Computed values

Calculations on Ga₂Al₄P₃As₃ (space group P3m1) with r2SCAN meta-GGA yield a conduction-band effective mass of 0.30 m₀.